Within r2SCAN+rVV10, orthorhombic CaSO4 (001) grown on tetragonal CuGaS2 (101), lattice match 2 is found to have an ideal work of separation (W_sep) of 0.476 J/m^2, a shortest nearest-neighbor distance across the interface of 2.04 Å and an interface dipole barrier of -0.981 eV. Within r2SCAN+rVV10, rhombohedral GaBO3 (10-14) grown on cubic RbHgF3 (100) is found to have an ideal work of separation (W_sep) of 0.916 J/m^2, a shortest nearest-neighbor distance across the interface of 1.89 Å and an interface dipole barrier of 1.46 eV. Within r2SCAN+rVV10, trigonal Si3N4 (10-10) grown on rhombohedral TlBiS2 (01-12) is found to have an ideal work of separation (W_sep) of 1.36 J/m^2, a shortest nearest-neighbor distance across the interface of 1.73 Å and an interface dipole barrier of 0.132 eV. fcc Al (110) grown on orthorhombic RuB2 (110) was studied in r2SCAN+rVV10, where its ideal work of separation (W_sep) equals 2.72 J/m^2, its shortest nearest-neighbor distance across the interface equals 2.32 Å and its contact potential Vc equals -1.30 eV.